Simulation summary

LAK on r²SCAN geometries run on amorphous InGaZnO4, O atom (bonded to 1 In, 2 Ga and 1 Zn; 3.08 Å from the defect) at an O vacancy holding one H (charge +1; as H on metal; the missing O was bonded to 2 Ga and 1 Zn; nearest metals Ga at 1.8 Å, Zn at 1.8 Å, Ga at 2.9 Å, Zn at 3.8 Å and Ga at 3.9 Å) (remark: such values missed their lab check; a learned potential made the glass) finished: ¹⁷O quadrupolar coupling constant C_Q = 3.32 MHz
DFT-r2SCAN run on non-crystalline In–Ga–Zn oxide with [In]:[Ga]:[Zn] = 1:1:4, O atom (bonded to 4 Zn; to 3 Zn without the defect; 3.77 Å from the defect) at interstitial H (charge +1; as a hydroxyl; nearest metals Zn at 2.3 Å, Zn at 2.4 Å, Zn at 2.4 Å, Zn at 2.6 Å and Zn at 2.7 Å) (remark: such values missed their lab check; a learned potential made the glass; includes a lasting rearrangement of the glass) finished: ¹⁷O quadrupolar coupling constant C_Q = 3.38 MHz, electric field gradient asymmetry parameter = 0.62
HSE06 on r²SCAN geometries run on amorphous-phase In2O3, O atom (bonded to 4 In; 2.91 Å from the defect) at an O vacancy (charge +2; the missing O was bonded to 4 In; nearest metals In at 1.9 Å, In at 2.3 Å, In at 2.6 Å, In at 2.8 Å and In at 3.0 Å) (remark: such values missed their lab check; a learned potential made the glass) finished: ¹⁷O quadrupolar coupling constant C_Q = 1.40 MHz
HSE06 on r²SCAN geometries run on amorphous InZnO_x (In/Zn = 1/5), O atom (bonded to 4 Zn; to 5 Zn without the defect; 2.54 Å from the defect) at an O vacancy holding one H (charge +1; as H on metal; the missing O was bonded to 4 Zn; nearest metals Zn at 2.0 Å, Zn at 2.1 Å, Zn at 2.2 Å, Zn at 2.6 Å and Zn at 3.6 Å) (remark: such values missed their lab check; a learned potential made the glass; includes a lasting rearrangement of the glass) finished: ¹⁷O quadrupolar coupling constant C_Q = 6.20 MHz